We ran DFT (r2SCAN) on NbW intermetallic (No. 166) and found that its volumetric mass density is 13.24 g/cm^3, its mean nearest-neighbor separation is 2.803 angstrom, its a-axis length is 2.803 angstrom, its c lattice constant is 15.30 angstrom and its average nearest-neighbor distance at the 12-coordinate Nb site is 2.911 angstrom.
When lanthanum aluminum bismuth oxide (LaAl2BiO6) (No. 155) is calculated with DFT-PBEsol, the volumetric mass density is 7.681 g/cm^3, the mean nearest-neighbor separation is 2.007 angstrom, the a-axis length is 5.356 angstrom, the c lattice constant is 13.00 angstrom and the average nearest-neighbor distance at the 6-coordinate Al site is 1.906 angstrom.
When titanium zirconium carbide (Ti2ZrC3) (No. 139) is calculated with DFT-PBEsol, the volumetric mass density is 5.634 g/cm^3, the mean nearest-neighbor separation is 2.137 angstrom, the a-axis length is 3.148 angstrom, the c lattice constant is 13.26 angstrom and the average nearest-neighbor distance at the 6-coordinate Ti site is 2.209 angstrom.
We ran DFT-PBEsol on manganese iron fluoride (Mn3FeF8) (No. 10) and found that its volumetric mass density is 4.103 g/cm^3, its mean nearest-neighbor separation is 2.048 angstrom, its a-axis length is 4.791 angstrom, its unit-cell parameter b is 3.287 angstrom, its c lattice constant is 9.578 angstrom and its cell angle beta (conventional cell) is 90.04 °.
When ordered PbS0.125Se0.875 (No. 47) is calculated with rev-vdW-DF2, the volumetric mass density is 8.027 g/cm^3, the mean nearest-neighbor separation is 3.055 angstrom, the a-axis length is 4.339 angstrom, the unit-cell parameter b is 8.680 angstrom, the c lattice constant is 12.32 angstrom and the average nearest-neighbor distance at the 3-coordinate Pb site is 3.058 angstrom.
When potassium scandium titanium oxide (KScTi2O6) (No. 38) is calculated with DFT-PBEsol, the volumetric mass density is 3.930 g/cm^3, the mean nearest-neighbor separation is 1.956 angstrom, the a-axis length is 7.619 angstrom, the unit-cell parameter b is 5.404 angstrom, the c lattice constant is 5.661 angstrom and the average nearest-neighbor distance at the 6-coordinate Ti site is 1.963 angstrom.
We ran DFT-PBEsol on Cs (caesium) (No. 229) and found that its volumetric mass density is 2.037 g/cm^3, its mean nearest-neighbor separation is 5.202 angstrom, its a-axis length is 6.007 angstrom and its average nearest-neighbor distance at the 8-coordinate Cs site is 5.202 angstrom. Experiment gives it a density of 1.88 g/cm³ (bcc, 293 K) and a = 6.14 Å (bcc, 298 K).
When Pd3Pt3GeSi2 (No. 174) is calculated with DFT-PBE, the volumetric mass density is 12.70 g/cm^3, the mean nearest-neighbor separation is 2.500 angstrom, the a-axis length is 6.552 angstrom, the c lattice constant is 3.634 angstrom and the average nearest-neighbor distance at the 4-coordinate Pt site is 2.475 angstrom.